Computed values

[r²SCAN] Mg3RhPd2In3 in #189: optical reflectivity R at 450 nm = 51 %, optical reflectivity R at 550 nm = 59 %, optical reflectivity R at 633 nm = 67 %, optical reflectivity R at 650 nm = 68 %